Calculated properties

PET-MAD-S 1.6 (machine-learned potential) gives HfSi2Zr (No. 14) (under uniaxial strain of -1.5% in the [001] direction) a V/N of 17.2 Å^3/atom.